{"formula": "reaction Ti(CH3)2Cp2(g) + 2 SiH3N(CH3)2(g) → TiSi2(s) + 2 CpH(g) + 2 CH3NCH2(g) + 1/2 C2H4(g) + 3 H2(g) + CH4(g)", "xc": "ωB97M(2) with measured sublimation enthalpies and rev-vdW-DF2's formation energy of the solid", "remark": "the same calculation in ωB97M-V missed its lab check", "enthalpy of reaction at 298 K [eV]": 2.49}
{"formula": "the reaction Ru(cymene)(chd)(g) + O2(g) → Ru(s) + cyclo[C(C(CH2)(CH3))CHCHC(CH3)CHCH](g) + C6H6(g) + 2 H2O(g)", "case": "chd: 1,3-cyclohexadiene, cymene: p-cymene", "xc": "ωB97M-V with measured sublimation enthalpies", "remark": "this method missed its lab check", "enthalpy of reaction at 298 K [eV]": -4.97}